First-principles data

RPBE at r2SCAN's lattice run on sapphire (Al2O3), substitutional C on the O site next to substitutional Ga on the Al site, q = -1, point group C1 finished: C–Ga bond length at the defect = 1.849 angstrom